BaLaCuSe2S in Cmcm by r²SCAN+rVV10 => rigidity modulus 28.8 GPa, Young's modulus (Y) 73.0 GPa, Poisson's coefficient ν 0.27, mass density 5.59 g/cc, hydrostatic bulk modulus 51.8 GPa, universal anisotropy index A^U 0.43
Na₃Ni₂RuO₆ in C2/m by r²SCAN+U => elastic stiffness constant C46 11.9 GPa
V3Ru in Cmcm by r2SCAN => imaginary dielectric function ε_2 (interband only) at 0.5 eV 91, imaginary dielectric function ε_2 (interband only) at 0.75 eV 68, imaginary dielectric function ε_2 (interband only) at 1 eV 54, imaginary dielectric function ε_2 (interband only) at 1.25 eV 48, imaginary dielectric function ε_2 (interband only) at 1.5 eV 42, imaginary dielectric function ε_2 (interband only) at 2 eV 35
Zr₃TiCo₃ in C2/m by r2SCAN => volume scaling exponent of the magnetic moment 11.9, hydrostatic bulk modulus 131 GPa